Simulation summary

Task: estimate the r2SCAN+rVV10 result for a 6-atom Mo cluster on Cu(111) (lowest form found, unreacted with the surface) (remark: this method missed its lab check; a larger cell may hold a lower, longer shape; rests on an intact structure that is metastable against reacting with the surface).
Answer: binding energy per atom against isolated adatoms (positive if bound) 1.59 eV, energy to detach one atom as an isolated adatom 2.54 eV, energy per atom relative to the bulk metal 1.86 eV, binding energy per atom against free atoms (positive if bound) 4.13 eV, energy to split into adsorbed clusters of 4 and 2 atoms 1.82 eV and energy to split into adsorbed clusters of 3 and 3 atoms 1.88 eV